| Crystal | Functional | Coordination bond length Pb-C, central atom to ligand [Å] | IAO charge on the central Pb [e] | Atoms-in-molecules (AIM) charge of the central Pb atom [e] |
|---|---|---|---|---|
| gaseous PbMe4 | PBE0-D3(BJ) | 2.225 | 1.04 | 1.20 |